Computed values

We ran rVV10 on C6H14Cl4CoN2 (P21/c) and found that its net magnetic moment is 0.11 μB/atom.
When cesium titanium iodide (CsTiI3) (P63/mmc) is calculated with LDA, the net magnetic moment is 0.27 μB/atom.